Calculated properties

With r²SCAN+rVV10, we obtain for ferroelectric ZrO2 (space group Pca2_1) with aluminum on 12.5% of the cation sites filling contiguous a-normal cation layers in succession and compensated by vacancies on 3.12% of the oxygen sites (stress-free, Zr28Al4O62 cell, single domain, axis 1 the long one and 3 along the polarization as counted from fluorite) (remark: not checked against measurements; the polar phase is strongly distorted) an elastic constant C44 of 67 GPa, an elastic constant C55 of 49 GPa and an elastic constant C66 of 83 GPa. With HSE06 on r²SCAN+rVV10 geometries, we obtain for Mg-doped rocksalt ZnO with 50% of the cation sites substituted (stress-free, one quasi-random Zn24Mg24O48 cell) (remark: this method missed its lab check) a calculated band-gap energy (counting any defect levels) of 3.95 eV. With LAK + Boltzmann transport with a constant relaxation time, we obtain for Ir7Sc4Si6 (space group Im-3m, No. 229) (r2SCAN structure) (remark: the same calculation in r2SCAN missed its lab check on Hall coefficients for a constant mean free path; the mean Hall coefficient's sign depends on the scattering that is assumed) an ordinary Hall coefficient R_0 in the weak-field limit at 295 K (negative for electron-like carriers) of -1.78 ×10⁻¹⁰ m³/C. With RPBE//r²SCAN+rVV10, we obtain for the reaction O-H* + SiMe2(NMe2)2 → O-SiMe2(NMe2)* + HNMe2 (first ligand exchange) on α-cristobalite SiO2(101) with 4.9 single silanols per nm² (1.63 nm² cell) (remark: r2SCAN+rVV10 missed its lab check on barriers; a higher saddle may lie on the way; the by-product is still bonded) an activation energy of the reverse reaction starting from the adsorbed products of -0.07 eV. Calculations on one H2 molecule in amorphous Ga2O3 (at one cell's bottleneck, in a ring of 4 Ga and 4 O atoms, centred 1.98 Å from the nearest atom of the undisturbed glass, closest contact H to O 1.89 Å) with rev-vdW-DF2 on r²SCAN+rVV10 geometries (remark: not checked against measurements; a learned potential made the glass; for the intact gas, which may also react with the glass) yield an activation energy of permeability (peak of the lowest-barrier path across the glass, gas-phase reference) of 1.54 eV. Calculations on an O atom (bonded to 1 Ga and 2 Zn at 1.83 to 1.96 Å) in a-Ga-Zn-O (cation ratio Ga:Zn = 1:1) (defect-free, quenched sample 2) with LAK on r²SCAN geometries (remark: such values missed their lab check; a learned potential made the glass) yield an electric quadrupole coupling constant C_Q of the O-17 nucleus of 5.24 MHz. Calculations on a Zn atom (bonded to 3 O and 1 H; to 4 O without the defect; 1.82 Å from the defect) at an O vacancy holding one H (charge -1; as H on metal; the missing O was bonded to 2 In, 1 Ga and 1 Zn; nearest metals Zn at 1.8 Å, Ga at 1.9 Å, In at 2.0 Å, In at 2.6 Å and In at 3.8 Å) in amorphous InGaZnO4 of low density (5.24 g/cm³) with r2SCAN meta-GGA (remark: such values missed their lab check; a learned potential made the glass; it may ionize in a larger cell; metals trap two of the electrons, and in HSE06 such forms are almost never as stable as charge +1) yield a nuclear quadrupole coupling constant C_Q of ⁶⁷Zn of 28.2 MHz and an EFG asymmetry parameter η of 0.09. Calculations on the reaction Ru(dmbd)(CO)3* → Ru(dmbd)(CO)2* + CO* on Ru(0001) precovered with 7.5 O per nm² (1.59 nm² cell, dmbd: 2,3-dimethylbutadiene) with r²SCAN+rVV10//rev-vdW-DF2 (remark: the same calculation in rev-vdW-DF2 missed its lab check on clean surfaces' barriers; an adsorbed state may be short-lived) yield a forward activation barrier from the adsorbed reactant of 0.32 eV.